First-principles data

Gd-substituted GaN in the layered hexagonal phase, kept flat, with Gd at 33.3% cation-site occupancy, clamped to the wurtzite phase's (0001) plane at -3% biaxial strain, one quasi-random Ga32Gd16N48 cell; r2SCAN+rVV10 (remark: not checked against measurements); lattice constant a: 3.302 Å; lattice constant c: 5.981 Å
rock salt ZnO with Li on 16.7% of the cation sites and Ga on 16.7% of the cation sites, stress-free, one quasi-random Zn32Li8Ga8O48 cell; r2SCAN (remark: not checked against measurements); lattice constant a: 4.225 Å
rocksalt SrO with 4 Sr replaced by Mg in a supercell of 16 formula units, one quasi-random cell, stress-free, space group P1, pseudocubic axes a ≤ b ≤ c; LDA (remark: not checked against measurements); lattice constant a: 4.890 Å; lattice constant b: 4.896 Å; lattice constant c: 4.952 Å; volume per formula unit: 29.64 Å³; largest deviation of a cell angle from 90°: 0.5 degrees
sphalerite-type AlN with Li and V occupying 8.33% and 8.33% of the cation sublattice, respectively, stress-free, one quasi-random Al40Li4V4N48 cell; LDA (remark: not checked against measurements; an electronic state is unsure); lattice constant a: 4.357 Å
zinc blende GaN with P on 2.08% of the anion sites, stress-free, Ga48PN47 cell; r2SCAN (remark: not checked against measurements); lattice constant a: 4.519 Å
rock salt AlN with Ga on 8.33% of the cation sites and Y on 8.33% of the cation sites, stress-free, one quasi-random Al40Ga4Y4N48 cell; r2SCAN (remark: not checked against measurements); lattice constant a: 4.152 Å
rock salt-type AlN:Be,Zr (25% Be, 25% Zr, relative to all cations), stress-free, one quasi-random Al24Be12Zr12N48 cell; r2SCAN+rVV10 (remark: not checked against measurements); lattice constant a: 4.240 Å
planar-constrained hexagonal h-GaN with 4.17% of the cations replaced by Li and 8.33% by Si, stress-free, one quasi-random Ga42Si4Li2N48 cell; r2SCAN (remark: not checked against measurements); lattice constant a: 3.287 Å; lattice constant c: 4.681 Å
Pca2₁ HfO2 with 18.8% Eu on cation sites, compensated by vacancies on 4.69% of O sites, stress-free, one quasi-random Hf26Eu6O61 cell; PBEsol (remark: not checked against measurements; the polar phase is strongly distorted; a more distorted form of the stress-free polar phase is lower); lattice constant a: 5.227 Å; lattice constant b: 5.125 Å; lattice constant c: 5.150 Å
sphalerite-type AlN with In and La occupying 4.17% and 4.17% of the cation sublattice, respectively, stress-free, one quasi-random Al44In2La2N48 cell; r2SCAN+rVV10 (remark: not checked against measurements); lattice constant a: 4.439 Å
polar orthorhombic (Pca21) ZrO2 with Ba on 6.25% of the cation sites and Ta on 12.5% of the cation sites, stress-free, one quasi-random Zr26Ta4Ba2O64 cell; HSE06 (remark: not checked against measurements); lattice constant a: 5.319 Å; lattice constant b: 5.098 Å; lattice constant c: 5.111 Å
sphalerite-type GaN with Mg and Sn occupying 16.7% and 16.7% of the cation sublattice, respectively, stress-free, one quasi-random Ga32Mg8Sn8N48 cell; r2SCAN (remark: not checked against measurements); lattice constant a: 4.604 Å